Calculated properties

| Formula | Space group | System | Functional | Remark | Incompressibility [GPa] |
|---|---|---|---|---|---|
| Al4As5In2P | P3m1 | - | DFT (r2SCAN) | - | 71 |
| AgGe2Nb | P4/nmm | - | DFT (PBEsol) | - | 144 |
| Ta3Cr2 | I4/mmm | - | SevenNet-l3i5 (machine-learned potential) | - | 201 |
| HfNTa2 | P4/nmm | - | hybrid DFT (HSE06) | - | 229 |
| Co2NiW | P4/mmm | - | PET-OMat-S (machine-learned potential) | - | 248 |
| Al4CeGe2Ir | P4/mmm | - | PET-OMat-S (machine-learned potential) | - | 92 |
| Al5Mn2Sc | I4/mmm | - | PET-OMat-S (machine-learned potential) | - | 103 |
| Bi2U | Pnma | - | DFT (PBEsol) | - | 67 |
| AlMg3O6Sc | R3m | - | MACE-MPA-0 (machine-learned potential) | - | 145 |
| Cl6FeKLa | P312 | - | SevenNet-l3i5 (machine-learned potential) | - | 15 |
| AlHf3 | Pm-3n | - | hybrid DFT (HSE06) | - | 107 |
| Lu2O2Sc | I4/mmm | lattice parameters set to Lu2BiO2 values | SevenNet-0 (machine-learned potential) | doubtful: a control may not isolate what it is meant to, or may not be quite as described | 31 |
| Cu2HgGeSe2Te2 | C2 | - | PET-MAD-S 1.6 (machine-learned potential) | - | 53 |
| RbBiS2 | R3m | - | DFT (r2SCAN) | - | 41 |
| Al3Fe2Ru | P4/mmm | - | PET-OMat-S (machine-learned potential) | - | 154 |
| Fe8MnPt3 | P2/m | - | DFT (PBEsol) | not the ground state | 157 |